Computed values

## AgCu3O4 [P42/m]
r²SCAN results
formation energy from the elements: -0.60 eV per atom

## GeSe [Cmcm]
r²SCAN+rVV10 results
formation energy from the elements: -0.16 eV per atom
experiment: GeSe (Pnma): formation enthalpy -50.3 kJ/mol, or -0.26066 eV/atom (298.15 K)

## Pd8Cu2Se [Immm]
r²SCAN results
formation energy from the elements: -0.07 eV per atom

## Mg2YZn [F-43m]
r²SCAN results
formation energy from the elements: -0.19 eV per atom

## Hf2LiN4Y [Cmcm]
r²SCAN results
formation energy from the elements: -1.77 eV per atom

## Co3P2Sc [C2/m]
r²SCAN results
formation energy from the elements: -0.86 eV per atom

## Bi2IrMg8 [C2/m]
r²SCAN results
formation energy from the elements: -0.20 eV per atom

## Ag4Mg4Y3 [Immm]
r²SCAN results
formation energy from the elements: -0.22 eV per atom

## Fe2GeMn4Si [P-4m2]
r²SCAN results
formation energy from the elements: -0.16 eV per atom

## YSc5Zn4 [P4/mmm]
r²SCAN results
formation energy from the elements: -0.30 eV per atom

## RhIr2Al4 [R-3m]
r²SCAN results
formation energy from the elements: -0.97 eV per atom

## Y3AuN [Pm-3m]
r²SCAN results
formation energy from the elements: -1.10 eV per atom

## Fe2I8Ra [P-1]
r²SCAN+U+rVV10 results
formation energy from the elements: -0.71 eV per atom

## MgHfIrPt [F-43m]
r²SCAN results
formation energy from the elements: -0.94 eV per atom

## K2Ce2HfS6 [C2/m]
r²SCAN+rVV10 results
formation energy from the elements: -2.03 eV per atom

## Al4Co3Ti8 [P-4m2]
r²SCAN results
formation energy from the elements: -0.34 eV per atom